First-principles data

rev-vdW-DF2 run on Mn4NbZr (F-43m), up-up-down-down magnetic structure finished: total magnetic moment per atom = 0.00 μB/atom
DFT-PBEsol run on Cu2Fe (Fmmm) (remark: not the ground state) finished: total magnetic moment per atom = 0.00 μB/atom
DFT-PBEsol run on Ag3Rh3Ru2 (Pmm2) finished: total magnetic moment per atom = 0.09 μB/atom
DFT-r2SCAN run on Ni8IrCoNb2 (P-4m2), under uniaxial strain of +0.8% in the [100] direction finished: total magnetic moment per atom = 0.34 μB/atom
AM05 run on Ag3NiCo4 (R-3m) finished: total magnetic moment per atom = 0.93 μB/atom
DFT-PBEsol run on FeBaSbO6 (P312) finished: total magnetic moment per atom = 0.33 μB/atom
r2SCAN+rVV10 run on MnMg2IBr5 (Cm), ferromagnetically ordered finished: total magnetic moment per atom = 0.56 μB/atom
GAM run on HoSe (holmium monoselenide) (I4/mmm), +3% strain along [100], no Poisson relaxation finished: total magnetic moment per atom = 0.00 μB/atom
DFT-PBEsol run on Fe6CSi2 (P-62m), spins ferromagnetic finished: total magnetic moment per atom = 1.25 μB/atom
DFT-PBEsol run on HgFe4Ta (F-43m), cell parameters taken from TaFe4Zn finished: total magnetic moment per atom = 0.95 μB/atom
SOGGA11 run on VGeO4 (I41md) finished: total magnetic moment per atom = 0.17 μB/atom
DFT-PBEsol run on CdGd3O (R-3m), -3% uniaxial strain along [0001] finished: total magnetic moment per atom = 0.00 μB/atom